First-principles data

## O adatom on the Mo(110) surface with an initial (CH₃)₃CN areal density of 1.7 nm⁻², lateral cell area: 1.75 nm²
rev-vdW-DF2 results
remark: this method missed its lab check on clean surfaces; the clean surface's cell may differ in width
change in adsorption energy from the clean surface (positive if weaker): -0.07 eV

## CH₃C(O)CHC(CH₂)O* on Si-precovered Ru(0001), 15.7 Si nm⁻², lateral cell area: 1.59 nm²
r2SCAN+rVV10//rev-vdW-DF2 results
remark: the same calculation in rev-vdW-DF2 missed its lab check on clean surfaces; the search may have missed a lower arrangement of the layer; the clean surface's cell may differ in width
change in adsorption energy from the clean surface (positive if weaker): -0.59 eV